Computed values

HfSiO4 in I41/amd, P on Si's site next to interstitial H, charge 0, Cs symmetry, atom: the defect's H, with 1 P as neighbours by r2SCAN => largest principal self-force constant with all other atoms frozen 24.9 eV/Å², middle eigenvalue of the on-site force-constant matrix with all other atoms held fixed 8.30 eV/Å², on-site force constant along the softest direction (all other atoms fixed) 4.11 eV/Å², decrease in harmonic zero-point energy on replacing hydrogen with deuterium 91 meV
a-InGaZnO$_4$, O atom (bonded to 3 In and 1 Zn; to 2 In, 1 Ga and 1 Zn without the defect; 2.34 Å from the defect) at an O vacancy (charge +2; the missing O was bonded to 2 In and 1 Zn; nearest metals In at 2.0 Å, In at 2.1 Å, Zn at 2.8 Å, Zn at 3.5 Å and Ga at 3.6 Å) by LAK on r2SCAN geometries (remark: such values missed their lab check; a learned potential made the glass; includes a lasting rearrangement of the glass; the sign means little, as η is near 1) => NQCC C_Q for ¹⁷O -5.20 MHz